| Crystal | Case | Theory | Remark | Result |
|---|---|---|---|---|
| fluorinated wurtzite ZnO(0001), with 5.6 bridging F per nm², after adsorbing 5.5 HF per nm² | 1.08 nm² cell | r²SCAN+rVV10 | a rebuilt layer, which a real surface needn't reach; from a provisional projection; the polar slab has an unscreened field | mean ICOHP of the intact back bonds to F, O before the modification (surface Zn bonded to 1 F of the added atoms) -1.59 eV; mean ICOHP of the intact back bonds to F, O after the modification (surface Zn bonded to 1 F of the added atoms) -1.39 eV |
| fluorinated α-Al2O3(0001), with 15.3 bridging F per nm², after adsorbing 4.4 HF per nm² | 1.37 nm² cell | r²SCAN+rVV10 | a rebuilt layer, which a real surface needn't reach; from a provisional projection | mean ICOHP of the intact back bonds to F, O before the modification (surface Al bonded to 1 F of the added atoms) -4.71 eV; mean ICOHP of the intact back bonds to F, O after the modification (surface Al bonded to 1 F of the added atoms) -5.04 eV |
| a rearranged form of fluorinated monoclinic ZrO2(-111), with F, after adsorbing 3.0 HF per nm² | 1.33 nm² cell | r²SCAN+rVV10 | a rebuilt layer, which a real surface needn't reach; from a provisional projection | mean ICOHP of the intact back bonds to F, O before the modification (surface Zr bonded to 1 F of the added atoms) -3.76 eV; mean ICOHP of the intact back bonds to F, O after the modification (surface Zr bonded to 1 F of the added atoms) -3.59 eV |
| restructured a-HfO₂ with F after adsorption of 3.3 HF molecules per nm² | simulation cell with a 1.20 nm² cross-section parallel to the surface | r²SCAN+rVV10 | a rebuilt layer, which a real surface needn't reach; from a provisional projection; one patch of a glass that a learned potential made | mean ICOHP of the intact back bonds to F, O before the modification (surface Hf bonded to 3 F of the added atoms) -5.22 eV; mean ICOHP of the intact back bonds to F, O after the modification (surface Hf bonded to 3 F of the added atoms) -4.80 eV |
| fluorinated rutile-type TiO₂(110) (restructured, F in on-top and bridging positions) after a surface uptake of 1.7 HF nm⁻² | simulation cell with a 1.15 nm² cross-section parallel to the surface | r²SCAN+rVV10 | a rebuilt layer, which a real surface needn't reach; from a provisional projection; sensitive to the slab's thickness | mean ICOHP of the intact back bonds to F, O before the modification (surface Ti bonded to 1 F of the added atoms) -3.68 eV; mean ICOHP of the intact back bonds to F, O after the modification (surface Ti bonded to 1 F of the added atoms) -4.41 eV |